First-principles data

Task: estimate the LAK on r2SCAN geometries result for an O atom (neighbours Zn at 2.06 Å (which has 4 O), Ga at 2.09 Å (5 O), In at 2.15 Å (3 O), In at 2.19 Å (5 O); 4.33 Å from the defect) at an O vacancy holding one H (charge 0; as H on metal; the missing O was bonded to 2 In and 1 Ga; nearest metals Ga at 1.9 Å, In at 2.3 Å, In at 2.4 Å, In at 2.9 Å and Ga at 3.2 Å) in amorphous InGaZnO4 of low density (5.24 g/cm³) (remark: a learned potential made the glass; this form is never the stable one in HSE06).
Answer: s-orbital spin population in the atom's PAW sphere 0.011 electrons and α minus β p-electron population in the atom's PAW sphere 0.066 electrons

Q: What does DFT (r2SCAN) give for an O atom (neighbours Ga at 1.84 Å (which has 4 O), Ga at 1.85 Å (3 O), Zn at 1.97 Å (4 O); 3.04 Å from the defect) at an O vacancy with one H 4.3 Å away (charge 0; as H on metal; the missing O was bonded to 3 Ga; the metals nearest to the vacant site are Ga at 1.7 Å, Zn at 2.0 Å, In at 2.1 Å, Ga at 3.1 Å and Zn at 3.4 Å) in amorphous In-Ga-Zn oxide (In:Ga:Zn = 1:4:1) (remark: a learned potential made the glass; this form is never the stable one in HSE06)?
A: The s-orbital spin population in the atom's PAW sphere is 0.006 electrons and the α minus β p-electron population in the atom's PAW sphere is 0.076 electrons.

Q: What does DFT (r2SCAN) give for an O atom (neighbours Zn at 1.95 Å (which has 4 O), Zn at 1.99 Å (4 O), Zn at 2.06 Å (4 O), In at 2.22 Å (4 O); 2.88 Å from the defect) at an O vacancy with one H 3.9 Å away (charge 0; as H on metal; the missing O was bonded to 1 In and 3 Zn; the metals nearest to the vacant site are In at 1.9 Å, Zn at 1.9 Å, In at 2.4 Å, In at 2.6 Å and Zn at 3.2 Å) in amorphous In-Zn oxide (In:Zn = 1:2) (remark: a learned potential made the glass; it may ionize in a larger cell; this form is never the stable one in HSE06)?
A: The s-orbital spin population in the atom's PAW sphere is 0.005 electrons and the α minus β p-electron population in the atom's PAW sphere is 0.048 electrons.

Task: estimate the LAK on r2SCAN geometries result for a Ga atom (neighbours O at 1.83, 1.86, 1.88 and 1.89 Å; nearest metal Ga at 2.71 Å; 2.32 Å from the defect) at an O vacancy holding one H (charge 0; as H on metal; the missing O was bonded to 3 Ga; nearest metals Ga at 1.7 Å, Ga at 1.9 Å, Ga at 2.3 Å, Zn at 3.4 Å and Zn at 3.7 Å) in amorphous oxide of Ga and Zn in the atomic ratio 1:2 (remark: a learned potential made the glass; it may ionize in a larger cell; this form is never the stable one in HSE06).
Answer: s-orbital spin population in the atom's PAW sphere 0.004 electrons, α minus β p-electron population in the atom's PAW sphere 0.002 electrons and spin-up minus spin-down d occupation in the atom's PAW sphere 0.003 electrons

Task: estimate the DFT (r2SCAN) result for an O atom (neighbours Ga at 1.86 Å (which has 3 O), Ga at 1.87 Å (4 O), Ga at 2.06 Å (5 O); 2.69 Å from the defect) at an O vacancy with one H 3.6 Å away (charge 0; as H on metal; the missing O was bonded to 2 Ga and 1 Zn; the metals nearest to the vacant site are Ga at 1.6 Å, Ga at 1.8 Å, Zn at 2.1 Å, Ga at 3.2 Å and Ga at 3.3 Å) in amorphous oxide of Ga and Zn in the atomic ratio 2:1 (remark: a learned potential made the glass; this form is never the stable one in HSE06).
Answer: s-orbital spin population in the atom's PAW sphere 0.006 electrons and α minus β p-electron population in the atom's PAW sphere 0.068 electrons

Q: What does LAK on r2SCAN geometries give for an In atom (neighbours O at 2.03, 2.09, 2.10, 2.17 and 2.22 Å; nearest metal In at 3.14 Å; 2.25 Å from the defect) at an O vacancy with one H 2.9 Å away (charge 0; as H on metal; the missing O was bonded to 3 In and 1 Zn; the metals nearest to the vacant site are In at 2.1 Å, In at 2.2 Å, Zn at 2.3 Å, In at 2.3 Å and In at 3.6 Å) in amorphous In-Ga-Zn oxide (In:Ga:Zn = 4:1:1) (remark: a learned potential made the glass; it may ionize in a larger cell; this form is never the stable one in HSE06)?
A: The s-orbital spin population in the atom's PAW sphere is 0.008 electrons, the α minus β p-electron population in the atom's PAW sphere is 0.008 electrons and the spin-up minus spin-down d occupation in the atom's PAW sphere is 0.005 electrons.

Q: What does LAK on r2SCAN geometries give for an In atom (neighbours O at 2.10, 2.14 and 2.17 Å; nearest metal Ga at 2.96 Å; 1.73 Å from the defect) with the most spin in its sphere at an O vacancy holding one H (charge 0; as H on metal; the missing O was bonded to 2 In and 1 Ga; nearest metals Ga at 1.6 Å, In at 1.7 Å, Ga at 3.3 Å, In at 3.4 Å and Zn at 3.5 Å) in amorphous In-Ga-Zn oxide (In:Ga:Zn = 2:1:2) (remark: a learned potential made the glass; it may ionize in a larger cell; this form is never the stable one in HSE06)?
A: The s-orbital spin population in the atom's PAW sphere is 0.204 electrons, the α minus β p-electron population in the atom's PAW sphere is 0.098 electrons and the spin-up minus spin-down d occupation in the atom's PAW sphere is -0.007 electrons.

Task: estimate the HSE06 on r2SCAN geometries result for an H atom (neighbours In at 1.80 Å (which has 5 O); nearest O at 2.41 and 2.67 Å) at an O vacancy with one H 4.0 Å away (charge 0; as H on metal; the missing O was bonded to 2 In and 2 Zn; the metals nearest to the vacant site are Ga at 1.8 Å, In at 2.0 Å, Zn at 2.1 Å, Zn at 2.8 Å and Zn at 3.3 Å) in a-InGaZnO (In:Ga:Zn = 1:1:2) (remark: a learned potential made the glass; this form is never the stable one in HSE06).
Answer: s-orbital spin population in the atom's PAW sphere 0.003 electrons

Task: estimate the HSE06 on r2SCAN geometries result for a Zn atom (neighbours O at 1.92, 1.94 and 1.97 Å; H at 1.86 Å; nearest metal Zn at 2.95 Å; 1.86 Å from the defect) at an O vacancy holding one H (charge 0; as H on metal; the missing O was bonded to 2 In and 2 Zn; nearest metals In at 1.6 Å, In at 2.1 Å, Zn at 2.3 Å, Zn at 3.1 Å and Zn at 3.5 Å) in a-InGaZnO (In:Ga:Zn = 5:1:6) (remark: a learned potential made the glass; it may ionize in a larger cell; this form is never the stable one in HSE06).
Answer: s-orbital spin population in the atom's PAW sphere 0.006 electrons, α minus β p-electron population in the atom's PAW sphere 0.011 electrons and spin-up minus spin-down d occupation in the atom's PAW sphere 0.004 electrons

Task: estimate the HSE06 on r2SCAN geometries result for an O atom (neighbours Ga at 1.93 Å (which has 4 O), Ga at 1.96 Å (3 O), Ga at 2.05 Å (4 O), In at 2.31 Å (5 O); 3.44 Å from the defect) at an O vacancy holding one H (charge 0; as H on metal; the missing O was bonded to 2 In and 2 Ga; nearest metals Ga at 1.7 Å, Ga at 2.3 Å, In at 2.4 Å, In at 2.6 Å and Ga at 3.6 Å) in amorphous In-Ga oxide (In:Ga = 1:2) (remark: a learned potential made the glass; it may ionize in a larger cell; this form is never the stable one in HSE06).
Answer: s-orbital spin population in the atom's PAW sphere 0.010 electrons and α minus β p-electron population in the atom's PAW sphere 0.043 electrons

Q: What does LAK on r2SCAN geometries give for an In atom (neighbours O at 2.05, 2.09, 2.12, 2.19 and 2.34 Å; nearest metal Ga at 2.95 Å; 2.66 Å from the defect) at an O vacancy (charge +1; the missing O was bonded to 2 In, 1 Ga and 1 Zn; nearest metals Ga at 2.2 Å, Zn at 2.2 Å, In at 2.4 Å, In at 2.7 Å and In at 3.2 Å) in a-InGaZnO (In:Ga:Zn = 2:1:1) (remark: a learned potential made the glass; this form is never the stable one in HSE06)?
A: The s-orbital spin population in the atom's PAW sphere is 0.008 electrons, the α minus β p-electron population in the atom's PAW sphere is 0.005 electrons and the spin-up minus spin-down d occupation in the atom's PAW sphere is 0.007 electrons.